Simulation summary

Within DFT (LDA), Ca₂SnTe₃ in Immm (remark: without LO-TO splitting) is found to have a highest zone-center phonon frequency of 187 cm-1. SbN9 in R-3 (at 8 GPa) was studied in rVV10 (remark: without LO-TO splitting), where its highest zone-center phonon frequency equals 2141 cm-1. NiZrO₃ in R-3 (biaxial ε∥ = +0.5%, (10-10) plane) was studied in DFT-r2SCAN (remark: without LO-TO splitting), where its highest zone-center phonon frequency equals 658 cm-1. ordered Mg₀.₅Cd₀.₅HOCl in P3m1 was studied in MACE-MPA-0 (machine-learned potential) (remark: without LO-TO splitting), where its highest zone-center phonon frequency equals 3576 cm-1. Within DFT-HSE06, wolframite-type GaTaO₄ (remark: without LO-TO splitting) is found to have a highest zone-center phonon frequency of 851 cm-1. Within DFT-PBEsol, RbZnInBr₆ in P312 (remark: without LO-TO splitting) is found to have a highest zone-center phonon frequency of 194 cm-1. Within DFT-PBEsol, Heusler NbRu₂Al (ε_[111] = +1.5%, uniaxial) (remark: without LO-TO splitting) is found to have a highest zone-center phonon frequency of 310 cm-1. Within PET-MAD-S 1.6 (machine-learned potential), PbWF₆ in Fm-3m (same cell size and shape as CaWF₆) (remark: without LO-TO splitting) is found to have a highest zone-center phonon frequency of 733 cm-1.